* a-HfO2 (6.7 OH/nm²), reaction Hf(NMe2)4 → HfC8H24N4(H)* (in which the surface's O-H bond parts, with what it took from the surface in brackets; Hf(NMe2)4 = tetrakis(dimethylamido)hafnium) at a full inhibitor layer of FC6H4NH2 (bound by FC6H4NH2 + OH* → C6H5NF* + H2O; 3.3 per nm²), less one molecule per cell,, 1.19 nm² cell: HSE06-D3(BJ)//r²SCAN+rVV10 (remark: not checked against measurements; one patch of a glass that a learned potential made) adsorbed-product state energy with respect to the isolated reactants -1.42 eV
* TiN (100), bare, reaction [C6H5N]H* + MoO2(acac)2 → [C6H5N]MoO2(acac)* + Hacac (MoO2(acac)2 = bis(acetylacetonato)dioxomolybdenum) at a full inhibitor layer of aniline (bound by aniline → C6H6N* + ½ H2; 4.5 per nm²), less one molecule per cell,, 1.78 nm² cell: r²SCAN+rVV10 (remark: not checked against measurements; its electronic state is in doubt; the top may be a constrained point on the way into the layer) ΔE_TS (vs. separated reactants) -0.50 eV